According to RPBE ΔSCF on r2SCAN+rVV10 geometries, a surface Co atom (bonded to 9 Co, and to C of the adsorbate; level with the adsorbate-free surface's top heavy atom; one of 6 alike) beside reacted Mo(CO)6 (split into C5MoO5 (on Co) and CO (on Co)) on adsorbate-free Co(0001) (adsorbed at an areal density of 1.19/nm²) (remark: its lab check passed, but had no case like this; its calibration, in a metal, may not carry over; other products may be lower; about the mean of a spin-split line) has a Co 2p3/2 binding energy (referenced to the Fermi level, calibrated to one measured line) of 778.14 eV.

At the RPBE ΔSCF on r2SCAN+rVV10 geometries level, a Co atom (bonded to 5 C, and to 3 Ir of the surface) of intact adsorbed CoCp2 on adsorbate-free Ir(111) (adsorbed at an areal density of 0.98/nm²) (remark: its lab check passed, but had no case like this; partly dissociated, with a bond stretched by over 18%; its calibration, in a metal, may not carry over; less sure for a transition metal in a compound) shows a Co 2p3/2 binding energy (referenced to the Fermi level, calibrated to one measured line) of 778.56 eV.

At the r2SCAN ΔSCF on r2SCAN+rVV10 geometries level, a Co atom (in C4CoO4; bonded to 4 C, and to Si of the surface; Co-C 1.76 to 1.83 Å, Co-surface Si 2.46 Å) of reacted Co2(CO)8 (split into 2 × C4CoO4 (on Co and Si)) on adsorbate-free CoSi2(111) cut to expose an intact Si-Co-Si sandwich layer (adsorbed at an areal density of 0.91/nm²) (remark: its lab check passed, but had no case like this; its calibration, in a metal, may not carry over; other products may be lower; less sure for a transition metal in a compound) shows a Co 2p3/2 binding energy (referenced to the Fermi level, calibrated to one measured line) of 780.23 eV.

According to PBEsol ΔSCF on r2SCAN+rVV10 geometries, a Co atom (bonded to 7 C, and to 3 Mo of the surface) of intact adsorbed CoCp(CO)2 on adsorbate-free Mo(110) (adsorbed at an areal density of 0.89/nm²) (remark: its lab check passed, but had no case like this; its calibration, in a metal, may not carry over; less sure for a transition metal in a compound) has a Co 2p3/2 binding energy (referenced to the Fermi level, calibrated to one measured line) of 779.24 eV.